DFT results

r2SCAN+rVV10 run on KN3 (space group C2/m, No. 12) finished: crystallographic density Dx = 2.12 g/cm^3, E_hull (compound itself excluded from the hull) = 24 meV atom⁻¹, cohesive energy per atom = 4.05 eV per atom [experimental value: KN3 (body-centred tetragonal, I4/mcm): density = 2.04 g/cm³]
GGA-PBE run on FeAs2P2 (space group C2221, No. 20) finished: crystallographic density Dx = 5.53 g/cm^3, E_hull (compound itself excluded from the hull) = 160 meV atom⁻¹, cohesive energy per atom = 3.74 eV per atom